Simulation summary

* a free-standing (110) film of 6 cation layers cut from tetragonal (P42/nmc) ZrO2, indexed on a 3.6 × 3.6 × 5.2 Å cell, with 1 HF taken up on each face per 26 Å² cell: r2SCAN+rVV10 (remark: not checked against measurements; it may have no barrier to the lower form; only metastable) interlayer spacing between cation layers 1 and 2 (numbered from the surface, averaged over both faces) 2.607 Å, interlayer spacing between cation layers 2 and 3 (numbered from the surface, averaged over both faces) 2.540 Å, interlayer spacing between cation layers 3 and 4 (numbered from the surface, averaged over both faces) 2.558 Å